First-principles data

compound, symmetry, theory, result
YBiSe3, R3m, r2SCAN shifted to the HSE06 gap+SOC, refractive index at 589 nm (across c) 3.76; refractive index at 589 nm (along c) 3.72
SiAsS, P-1, r2SCAN+rVV10, mean electron effective mass 0.64 m_e
Ag4Au5Al, P4/mmm, r²SCAN, plasma frequency 7.07 eV; rms Fermi velocity 11.4 ×10⁵ m/s; resistivity times mean free path 11.8 ×10⁻¹⁶ Ω m²; lowest plasma frequency 6.81 eV; highest plasma frequency 7.20 eV; resistivity times mean free path along best axis 10.7 ×10⁻¹⁶ Ω m²
K3CeAc2Se6, C2/m, r2SCAN+rVV10, distance to the next valence band of its spin 1.55 eV; distance to the valence top of the other spin 1.52 eV
K(NH3)2NH2, C2221, r2SCAN+rVV10, electron mass (along b) 0.42 m_e; electron mass (along a) 0.51 m_e; electron mass (along c) 0.52 m_e
Nb3CuAl3Si2, P-62m, r²SCAN, nearest neighbours (Cu–Al) 2.43 Å; nearest neighbours (Al–Si) 2.51 Å; nearest neighbours (Nb–Si) 2.67 Å
La2ScPd9, P4/mmm, r²SCAN, states at the Fermi level per eV per atom of its element (La 5d) 0.35; states at the Fermi level per eV per atom of its element (La 4f) 0.027; states at the Fermi level per eV per atom of its element (Sc 3d) 0.28; states at the Fermi level per eV per atom of its element (Pd 4d) 0.071
Ca5Si4, C2/m, r²SCAN, colour CIELAB (L*) 73; colour CIELAB (a*) -4; colour CIELAB (b*) -1; colour CIELAB (C*) 4